Computed values

crystal & symmetry & theory & remark & largest atomic magnetic moment [μB] & saturation magnetic polarisation J$_{s}$ [T] & E(lowest non-FM order) − E(FM) [meV per magnetic atom] \\
\hline
K2MoF6 & P-3m1 & r2SCAN+U & the magnetic order is undecided & 1.11 & 0.17 & 0.0 \\
Ag$_{3}$MgF$_{6}$ & #14 & DFT (r2SCAN) & the magnetic order is undecided & 0.53 & 0.09 & 0.0 \\